crystal	space group	theory	energy relative to the composition-weighted average of BaWO4 and CaWO4 in their I41/a forms [meV atom⁻¹]
ordered Ba0.5Ca0.5WO4	I-4	DFT-LDA	38.20